Simulation summary

compound & space group & system & theory & remark & M_tot per cell [μ_B] & largest on-site spin moment [μ_B] \\
\hline
rocksalt OZn & Fm-3m & Fe substituting for Zn, substituted fraction x = 1/16 & vdW-DF2 & doubtful: the moment doesn't fit the electron count, so bands are partly filled on this k-mesh & 4.143 & 3.588 \\
HS₂Ta & R3m & P substituting for S (site 1 of 2), substituted fraction x = 1/14 & LAK & - & 1 & 0.269 \\
Ca₉O₂Sn₃ & P-3m1 & Ga substituting for Sn (site 2 of 2), substituted fraction x = 1/6 & PBEsol & doubtful: the moment doesn't fit the electron count, so bands are partly filled on this k-mesh & 0.750 & 0.088 \\
AsNOTh₂ & P3m1 & C substituting for N, substituted fraction x = 1/6 & r²SCAN & - & 1.002 & 0.311 \\
Na3Ca3AlAs4 & P63mc & Si substituting for As (4-fold site), 1 in 16 & r²SCAN+D3(BJ) & doubtful: the moment doesn't fit the electron count, so bands are partly filled on this k-mesh & 0.889 & 0.223 \\
RaSrBr4 & R-3m & neutral Br vacancy (10-fold site), 24-atom cell & PBEsol & doubtful: the moment doesn't fit the electron count, so bands are partly filled on this k-mesh & 0.749 & 0.030 \\
Al₅As₂GaP₄ & Cm & neutral Ga-on-As antisite (next to 2 Al and 2 Ga), periodic cell with 36 atoms & PBEsol & doubtful & 0.499 & 0.086 \\
F₄KNaO₂W & P4/nmm & N substituting for O (site 1 of 2), with 25% nitrogen & DD-RSH-CAM & - & 1 & 0.701 \\